- In2TeSe2 (space group C2/m, monoclinic), at 300 kelvin: r²SCAN+rVV10 lattice thermal conductivity κ_L 1.3 W m-1 K-1, κ_L (isotopically pure) 1.3 W m-1 K-1, lattice contribution to the thermal conductivity with 100 nm grains 1.1 W m-1 K-1, lattice thermal diffusivity (D_lat) 0.93 mm²/s, ρc_v 1.37 MJ/(m³ K), heat-capacity-weighted anharmonic linewidth (% of frequency) 4.3
- IrGd6O12 (space group R-3, rhombohedral), at 600 kelvin: r2SCAN meta-GGA a-axis lattice thermal conductivity 2.4 W m-1 K-1, κ_lat (b axis) 2.4 W m-1 K-1, lattice thermal conductivity κ_l in the c direction 2.9 W m-1 K-1